Calculated properties

* PtFe3, (111) film, about 8 Å thick, with Pd for the outermost Pt: DFT (r2SCAN) work function 4.89 eV
* ordered NbAs₁.₅P₀.₅ in Cm, (010) slab, 5.0 Å slab: rev-vdW-DF2 work function 4.49 eV